Simulation summary

Mg2PbZnTe4 in Pm, on the lattice of Mg2HgZnTe4 / PBEsol (remark: doubtful: the gap is so narrow that the bands may be inverted) / hole mass (harmonic mean over directions): 0.330 m_e
orthorhombic SrCuO2 / PBEsol+DMFT / largest lasting moment of a d shell in the paramagnet: 0.797 μB / largest instantaneous moment of a d shell: 0.923 μB
Cs2SrSnGeTe4 in Cm, no. 8, constrained to the Cs2SrSnGeSe4 lattice / mBEEF / mean electron effective mass: 0.33 m_e
In3N2As in I4/mmm, no. 139 / MN15-L / density of states within about 0.2 eV of the Fermi level: 0.220 states/eV per atom
Ta8GaP3 in P422, no. 89 / PBEsol / density of states within about 0.4 eV of the Fermi level: 0.564 states/eV per atom
ordered Cs0.5Rb0.5BrI2 in R-3m, no. 166 / PET-MAD-S 1.6 (machine-learned potential) / elastic constant C11: 14.69 GPa / elastic constant C12: 7.84 GPa / elastic constant C13: -1.42 GPa / elastic constant C33: 30.05 GPa / elastic constant C44: 0.87 GPa
FeGa3 in P42/mnm / r2SCAN-L / theoretical band gap: 0.53 eV
Ta4N5 in I4/m, no. 87, under biaxial strain of -3% in the (100) plane / MS1 / density of states within about 0.2 eV of the Fermi level: 0.175 states/eV per atom
Fe3Sn2Ge in P6/mmm, no. 191, spin-parallel state / mTASK / density of states within about 0.2 eV of the Fermi level: 0.377 states/eV per atom / largest spin moment on one atom: 2.633 μB
CdSiN2 in I-42d, no. 122, under biaxial strain of +2.4% in the (001) plane / PBEsol / energy relative to the unstrained cell: 8.221 meV/atom / mean in-plane stress, positive in tension: 4.606 GPa
VGaO3 in P6_3/mmc, no. 194 / PBEsol+SOC / density of states within about 0.2 eV of the Fermi level: 0.934 states/eV per atom / largest spin moment on one atom: 1.879 μB / largest orbital moment on one atom, in size: 0.081 μB
Mo2FePt9 in P4/mmm, on the lattice of Cr2FePt9 / HSE06 / theoretical band gap: 0.00 eV